Computed values

At the BEEF-vdW level, the (110) surface of Co2Pt in I4/mmm (3.7 Å film) shows a density of states N(E) averaged over approximately E<sub>F</sub> ± 0.2 eV of 1.200 states/eV per atom, a near-E<sub>F</sub> spin polarization of -69.38 % and a maximum local spin moment of 1.930 Bohr magnetons.
According to DFT (r2SCAN), Ag<sub>2</sub>Gd in I4/mmm has a density of states N(E) averaged over approximately E<sub>F</sub> ± 0.2 eV of 0.417 states/eV per atom, a mean carrier speed at the Fermi energy of 5.550 10⁵ m/s, a near-E<sub>F</sub> spin polarization of 7.84 % and a maximum local spin moment of 7.159 Bohr magnetons.
At the PBEsol+D3(BJ) level, AlGaBa (11-20) in P-6m2 (8.9 Å film) (remark: doubtful) shows a density of states N(E) averaged over approximately E<sub>F</sub> ± 0.2 eV of 0.599 states/eV per atom.
According to DFT (PBEsol), a (010) slab of AgAu<sub>5</sub>Sc<sub>6</sub> (about 7 Å thick ({110} on the underlying cubic axes), with Cu for the outermost Au) (remark: doubtful) has a density of states N(E) averaged over approximately E<sub>F</sub> ± 0.2 eV of 1.016 states/eV per atom.
At the DFT-LDA level, NiCa<sub>6</sub>Sb<sub>2</sub> (10-10) in P-62m (14.2 Å film) shows a density of states N(E) averaged over approximately E<sub>F</sub> ± 0.2 eV of 0.588 states/eV per atom.
According to optB86b-vdW, Bi<sub>2</sub>Ti (101) in I4/mcm (8.9 Å film) has a density of states N(E) averaged over approximately E<sub>F</sub> ± 0.2 eV of 0.792 states/eV per atom.
According to DFT (PBEsol), a (110) slab of GaCoMnNb (about 10 Å thick, with Ni for the outermost Co) has a density of states N(E) averaged over approximately E<sub>F</sub> ± 0.2 eV of 0.730 states/eV per atom, a near-E<sub>F</sub> spin polarization of -39.28 % and a maximum local spin moment of 2.775 Bohr magnetons.
At the DFT (r2SCAN) level, ZnTi<sub>3</sub>N (10-10) in P6<sub>3</sub>/mmc (4.9 Å film) shows a density of states N(E) averaged over approximately E<sub>F</sub> ± 0.2 eV of 1.233 states/eV per atom.
According to hybrid DFT (HSE06), InCu<sub>2</sub>Lu<sub>2</sub> (101) in P4/mbm (9.8 Å film) (remark: doubtful) has a density of states N(E) averaged over approximately E<sub>F</sub> ± 0.2 eV of 0.518 states/eV per atom.
At the vdW-DF3-opt1 level, Al<sub>3</sub>Cu<sub>2</sub>Ni in P4/mmm shows a density of states N(E) averaged over approximately E<sub>F</sub> ± 0.2 eV of 0.229 states/eV per atom.
According to DFT (PBEsol), Nb<sub>3</sub>CN<sub>2</sub> (110) in P2<sub>1</sub> (8.8 Å film) has a density of states N(E) averaged over approximately E<sub>F</sub> ± 0.2 eV of 0.534 states/eV per atom.
According to hybrid DFT (HSE06), NiRu in P3m1 has a density of states N(E) averaged over approximately E<sub>F</sub> ± 0.2 eV of 0.664 states/eV per atom.